At the DFT-r2SCAN level, SbSe3 (P4/mmm) (+1.8% shear strain between [001] and [100]) shows a computed band gap of 0.00 eV.